Calculated properties

ScHf4N4 (I4/m), (001) surface by r²SCAN => vacuum work function 2.54 eV
Hf1 Mo1 Nb2(211) slab (Fm-3m, #225) by r²SCAN => vacuum work function 3.77 eV
Al2 Pt5 Zn1(311) slab (Cmmm, #65) by r²SCAN => vacuum work function 4.90 eV
Al2 C1 N2 Ti5(01-12) slab (R-3m, #166) by r²SCAN => vacuum work function 3.81 eV
Bi8 Pt3 Rh1(21-2) slab (P2/m, #10) by r²SCAN+rVV10 => vacuum work function 4.33 eV
Al3 Cu2(01-11) slab (P-3m1, #164) by r²SCAN => vacuum work function 4.23 eV
Ca1 Ni3(0001) slab (R-3m, #166) by r²SCAN => vacuum work function 2.74 eV
SrPd2Zn2 (I4/mmm), (102) surface by r²SCAN => vacuum work function 3.27 eV
RhSbAs (P21/c), (100) surface by r²SCAN => vacuum work function 4.86 eV
Ag6 Ba1 Ge2(112) slab (P4/mmm, #123) by r²SCAN+rVV10 => vacuum work function 3.97 eV
Nb4N5 (I4/m), (001) surface by r²SCAN => vacuum work function 3.18 eV
Co8 Hf2 Nb1 Sc1(11-20) slab (R3m, #160), NSP calculation by GGA-PBEsol => vacuum work function 4.32 eV
Pt3 Sc2 Ti1(112) slab (Immm, #71) by r²SCAN => vacuum work function 3.98 eV
cubic YSn3(211) slab by r²SCAN => vacuum work function 3.90 eV
D03 Fe3Ga (Fm-3m), (311) surface by r²SCAN => vacuum work function 4.00 eV
Mg1 Rh4 Tm3(01-15) slab (R-3m, #166) by r²SCAN => vacuum work function 3.65 eV
Ag2 Pd6 S1(111) slab (Fm-3m, #225) by r²SCAN => vacuum work function 5.15 eV
Cd6 Mg5(010) slab (Cmmm, #65) by r²SCAN => vacuum work function 3.89 eV
A15 Mo3Os(110) slab (Pm-3n, #223) by r²SCAN => vacuum work function 4.36 eV
B2 Fe5(20-1) slab (C2/c, #15) by r²SCAN+rVV10 => vacuum work function 4.80 eV
Tm5Rh4Ge10 (P4/mbm), (110) surface by r²SCAN => vacuum work function 3.61 eV
L12 Ni3Cu(111) slab by r²SCAN => vacuum work function 4.95 eV
Mo1 Te4 Ti4(130) slab (I4/m, #87) by r²SCAN+rVV10 => vacuum work function 3.81 eV
Rh8 Ru1(110) slab (I4/mmm, #139) by r²SCAN => vacuum work function 5.01 eV